{"compound": "(2×1)-reconstructed Si(100) surface with each dimer atom capped by a single H", "system": "band of the antisymmetric deformation of CH3 bonded to C (mixed with the scissor of CH2 bonded to C and N; antisymmetric deformation of CH3 bonded to N; 7 modes per cell) at the reacting site after the step Si-H* + Hf(NEtMe)4 → Si-Hf(NEtMe)3* + HNEtMe, slab model with a cell area of 1.2 nm²", "method": "DFT (PBEsol)", "remark": "the product may have lower forms", "intensity-weighted ⟨ν̃_harm⟩ [cm-1]": 1406}
{"compound": "alpha-cristobalite SiO2 (101) surface carrying 4.9 × 10¹⁴ single silanols/cm²", "system": "band of the Si-O stretch of OH bonded to Si (mixed with the motion of the slab's own bonds; 2 modes per cell) at the reacting site after the step O-MoCl4* + H2O → O-MoCl3(OH)* + HCl (earlier: MoCl5 binds at O-H and loses Cl as HCl), slab model with a cell area of 1.6 nm²", "method": "rev-vdW-DF2", "remark": "such values missed their lab check in r2SCAN+rVV10; the product may have lower forms", "intensity-weighted ⟨ν̃_harm⟩ [cm-1]": 887}